Calculated properties

| formula | symmetry | case | method | remark | result |
|---|---|---|---|---|---|
| orthorhombic MnLi<sub>5</sub> | Cmmm, no. 65 | on the lattice of MnPt5 | r²SCAN | - | wavenumber of the lowest-lying optical phonon at the Brillouin zone centre (negative if imaginary) 180.6 1/cm |
| tetragonal Al<sub>8</sub>NP<sub>7</sub> | P-4m2, no. 115 | - | GW (G0W0 from r²SCAN) | - | computed min. direct gap 1.861 eV |
| tetragonal Sr<sub>2</sub>Pd | I4/mmm, no. 139 | - | DFT-LDA | doubtful | mean density of states in a window of roughly ±0.2 eV centred on E<sub>F</sub> 0.600 states/eV per atom; mean carrier speed at the Fermi energy 3.676 10⁵ m/s |
| tetragonal Cu<sub>2</sub>ZnBr<sub>4</sub> | I-42m, no. 121 | - | r²SCAN | - | hole conductivity effective mass (directional harmonic mean) 1.185 m_e |
| tetragonal ordered Sn<sub>0.25</sub>Si<sub>0.25</sub>Ge<sub>0.5</sub> | P-4m2, no. 115 | -0.75% biaxial strain in the (001) plane | r²SCAN | - | energy relative to the unstrained structure 1.147 meV/atom; avg. in-plane stress (+ = tension) -0.904 GPa |
| cubic Ti<sub>2</sub>TaGe | Fm-3m, no. 225 | on the lattice of Ti2TaSn | GGA-PBEsol | - | mean density of states in a window of roughly ±0.2 eV centred on E<sub>F</sub> 0.796 states/eV per atom; mean carrier speed at the Fermi energy 3.147 10⁵ m/s; unscreened plasma energy averaged over polarisation directions 3.626 eV; ρ × λ (directional average) 12.25 10⁻¹⁶ Ω m² |
| cubic TiCu<sub>7</sub> | Fm-3m, no. 225 | on the lattice of TiIr7 | GGA-PBEsol | doubtful | highest spin moment of any atom 0.563 μB |
| orthorhombic HfRhPtAu | Pmmm, no. 47 | - | r²SCAN | - | volumetric mass density 17.28 g/cm³; average nearest-neighbour interatomic distance 2.786 angstrom; lattice parameter along the a axis 3.834 angstrom; lattice constant b 4.043 angstrom; lattice parameter c 4.175 angstrom; mean distance between the hafnium site and the 12 closest atoms 2.842 angstrom |
| tetragonal ordered Mg<sub>0.2</sub>Cd<sub>0.8</sub>Te | I-4, no. 82 | - | GGA-PBEsol | - | elastic modulus C<sub>44</sub> 18.88 GPa; maximum zone-centre phonon frequency ω<sub>max</sub> of the modelled cell 241.1 1/cm; Hill-averaged Poisson ratio 0.349; v<sub>L</sub> (polycrystal) 3.271 km/s; isotropic aggregate V<sub>S</sub> 1.577 km/s; Debye temperature from elastic constants 162.9 K |
| tetragonal BeCdGe<sub>2</sub>As<sub>4</sub> | I-4, no. 82 | - | r²SCAN | - | lattice parameter along the a axis 5.660 angstrom; lattice parameter c 11.20 angstrom; volumetric mass density 5.240 g/cm³; average nearest-neighbour interatomic distance 2.373 angstrom |
| Hf2TaNi | P4/mmm | - | HSE | - | computed bandgap energy 0.00 eV |
| tetragonal Mg<sub>3</sub>BN<sub>3</sub> | P4/mmm, no. 123 | +1.2% uniaxial strain along [110] | PET-OMat-S (machine-learned potential) | - | energy relative to the unstrained structure 0.533 meV/atom; uniaxial stress (tension positive) 1.312 GPa |
| tetragonal BaCa<sub>2</sub>PBi | P4mm, no. 99 | - | GGA-PBEsol | - | electron effective mass m* 0.19 m_e |
| trigonal ordered Mg<sub>0.75</sub>Zn<sub>0.25</sub>O | P3m1, no. 156 | - | vdW-DF3-opt1 | - | volume 11.9 Å^3/atom |
| monoclinic Mg<sub>2</sub>ZnCd<sub>3</sub>Se<sub>3</sub>Te<sub>3</sub> | Cm, no. 8 | - | PET-MAD-S 1.6 (machine-learned potential) | - | isotropic aggregate V<sub>S</sub> 1.851 km/s; Debye temperature from elastic constants 198.6 K |
| tetragonal HfTi<sub>2</sub>Zn | P4/mmm, no. 123 | - | HSE | - | computed bandgap energy 0.00 eV |
| monoclinic Ga<sub>4</sub>SnO<sub>8</sub> | C2/m, no. 12 | - | r²SCAN | - | wavenumber of the lowest-lying optical phonon at the Brillouin zone centre (negative if imaginary) 105.6 1/cm; relative permittivity ε<sub>r</sub> (electronic contribution, averaged over directions) 3.640; isotropically averaged refractive index n(λ → ∞) 1.908 |
| tetragonal MoRhCu<sub>2</sub> | P4/mmm, no. 123 | - | PET-MAD-S 1.6 (machine-learned potential) | - | formation energy per atom 0.24 eV atom⁻¹ |
| monoclinic ordered Sn<sub>0.1</sub>Ge<sub>0.1</sub>Si<sub>0.8</sub> | Cm, no. 8 | - | GGA-PBEsol | - | formation energy per atom 0.05 eV atom⁻¹ |
| orthorhombic As<sub>2</sub>GeO<sub>5</sub> | Cmc2<sub>1</sub>, no. 36 | - | optB88-vdW | doubtful: it includes the strain energy of another functional's geometry | formation energy per atom -1.40 eV atom⁻¹ |
| monoclinic In<sub>2</sub>HfBr<sub>6</sub> | C2/m, no. 12 | - | GAM | - | volume 36.6 Å^3/atom |
| monoclinic K<sub>4</sub>H<sub>2</sub>ClBr | P2/m, no. 10 | -1.5% biaxial strain in the (001) plane | HSE | - | volume 28.4 Å^3/atom |
| rhombohedral Zr<sub>2</sub>AlC | R3m, no. 160 | - | rev-vdW-DF2 | - | mean density of states in a window of roughly ±0.4 eV centred on E<sub>F</sub> 0.481 states/eV per atom |
| AuBPAs | Pmm2 | - | MS-PBEl | - | volume 16.3 Å^3/atom |